Task: estimate the r²SCAN+U result for SrBiCr2O6 (P1).
Answer: shear modulus 86.6 GPa, Young's modulus 216 GPa, Poisson ratio 0.25, density 7.10 g/cm³, hydrostatic bulk modulus 141 GPa and universal anisotropy index 0.15

Task: estimate the r²SCAN+U result for Li4V2OF7 (No. 8).
Answer: calculated least direct gap 0.76 eV

Q: What does r2SCAN give for BaNiAs2 (Cmcm)?
A: The permittivity at 633 nm (ε1) is -1.6 and the permittivity at 633 nm (ε2) is 13.

Task: estimate the r²SCAN+U result for RbK2PuF6 (P21/c).
Answer: energy above hull 44 meV/atom and density 4.22 g/cm³

Q: What does r²SCAN+U give for MnTiWO6 (No. 163)?
A: The largest spin moment within a sphere is 4.28 μB, the mean spin splitting in the top 1 eV of filled states is 0.006 eV, the mean spin splitting in the bottom 1 eV of empty states is 0.006 eV and the best other order less best altermagnet is 1.5 meV per magnetic atom.

Q: What does r²SCAN+rVV10 give for NbVSe5 (No. 11)?
A: The quadrupole coupling size (V) is 1.20 MHz and the highest NQR line (V) is 0.235 MHz.

Task: estimate the r²SCAN+rVV10 result for Ba2SrLaSe4 (No. 10).
Answer: nearest neighbours (La–Se) 3.07 Å, nearest neighbours (Sr–Se) 3.11 Å and nearest neighbours (Ba–Se) 3.25 Å

Q: What does r2SCAN give for ScTi4N6 (No. 63)?
A: The states at the Fermi level is 0.15 per eV per atom.